Task: estimate the HSE06 result for SrSnSO6 [P312, trigonal].
Answer: calculated lowest direct band-gap energy E_dir 4.834 eV

Q: What does HSE06 give for Rb3K3Hg3Te2Se [Imm2, orthorhombic] (at 2 GPa)?
A: The calculated lowest direct band-gap energy E_dir is 2.545 eV.